DFT results

DFT-r2SCAN run on Cu8Hg3AuGe4Te8S8 in Cm finished: D_calc = 6.22 g cm⁻³, energy relative to competing phases = 88 meV per atom, E_coh per atom = 3.11 eV/atom, DOS(EF) = 0.29 per eV per atom
DFT-r2SCAN run on Sr₅Ti₅O₁₃ in #83 finished: bulk elastic modulus = 138 GPa